NbAu [No. 51] by r2SCAN => electronic density of states near the Fermi level (within about 0.2 eV) 0.696 states/eV per atom
SrAgAl₆ [No. 123] by r2SCAN => phonon-limited in-plane resistivity ρab at room temperature 15.30 micro-ohm cm, 300 K lattice-scattering resistivity along c 27.26 micro-ohm cm, electron-phonon coupling constant λ 0.366, electron MFP at room temperature 11.35 nm
MnRu₂Bi [No. 225] by PBEsol+DMFT => largest persistent d-electron local moment in the paramagnet 3.753 μB, instantaneous d-shell moment (maximum over sites) 3.878 μB
Mg₃Zn₂In [No. 123] by PBEsol => bulk resistivity × MFP, c direction 7.456 10⁻¹⁶ Ω m²
PbLa2SnO6 [R3] by HSE06+BSE (remark: doubtful) => binding energy of the lowest zero-momentum exciton 0.420 eV, spectral position of the lowest-energy bright exciton 3.500 eV, index of refraction n at a wavelength of 589 nm accounting for electron-hole attraction 2.362
AgTlInAlF₆ [No. 216] by HSE06+BSE => binding energy of the lowest zero-momentum exciton 1.506 eV, spectral position of the lowest-energy bright exciton 3.586 eV
Ca₂MgNP [No. 123] by vdW-DF => calculated energy gap 0.00 eV
PdInAgCu [P4mm] by PBEsol => atomic volume 15.9 Å^3/atom
MgHfGa2 [P4/mmm] by LAK => atomic volume 18.0 Å^3/atom
Ga2Al2P3As [R3m] by r2SCAN => length of lattice vector a 3.901 Å, length of lattice vector c 38.23 Å, calculated density 3.572 g/cm³, average nearest-neighbor distance 2.377 Å
CdZnTe₂ [No. 122] by SCAN (remark: doubtful: it includes the strain energy of another functional's geometry) => enthalpy of formation -0.47 eV/atom
Zr₂Zn [No. 12] by PET-OMat-S (machine-learned potential) => enthalpy of formation -0.19 eV/atom
AgMgZnGaS₄ [No. 82] by r2SCAN (remark: doubtful: two programs disagree under PBEsol) => optical birefringence (extraordinary minus ordinary) -0.031
VTe₂ [No. 186] by rVV10 => lowest zone-center optical phonon frequency (negative if imaginary) 22.75 cm-1
L21 TiFe₂Sn, strained +3.6% in shear between [001] and [110] by vdW-DF3-opt2 => calculated energy gap 0.00 eV
YSc₂Rh₃Ni₆ [No. 12] by r2SCAN+rVV10 => electronic density of states near the Fermi level (within about 0.4 eV) 0.744 states/eV per atom, degree of spin polarisation around EF -38.05 %, maximum atom-resolved spin moment 0.580 μB, mixing enthalpy with respect to P4/mmm ScRhNi₂ and P4/mmm YRhNi₂ 7.274 meV/atom
Ti3MoSi2 [P4/mmm] by BLYP+SOC (remark: doubtful: it includes the strain energy of another functional's geometry) => enthalpy of formation -0.29 eV/atom
ZnAl₃ [No. 12] by BEEF-vdW => atomic volume 16.2 Å^3/atom
ZrAl [No. 63], at the lattice parameters of ZrSi by r2SCAN => electronic density of states near the Fermi level (within about 0.2 eV) 0.665 states/eV per atom
Sc₂C₃N₆ [No. 167] by PBEsol => enthalpy of formation -0.78 eV/atom
CsLiSnF₆ [No. 149], at the lattice parameters of CsLiTiF₆ by DSH => calculated direct band gap 11.97 eV
NbNi₂ [No. 63], (001)-plane biaxial strain: +1.6% by PBEsol => lowest zone-center optical phonon frequency (negative if imaginary) 83.59 cm-1
Ta₂CO [No. 123] by rev-vdW-DF2 => electronic density of states near the Fermi level (within about 0.2 eV) 0.491 states/eV per atom, Fermi velocity averaged over the Fermi surface 6.213 10⁵ m/s
CsLiCdSe₂ [No. 119], at the lattice parameters of CsLiCdS₂ by PBEsol => calculated energy gap 1.87 eV